First-principles data

| Formula | System | Functional | Remark | E_mix (reference: WMoSe3Te and WMoSe3S sheets of the same type) [meV atom⁻¹] |
|---|---|---|---|---|
| W2Mo2Se6TeS | sheet | HSE03 | doubtful: it includes the strain energy of another functional's geometry | -2.810 |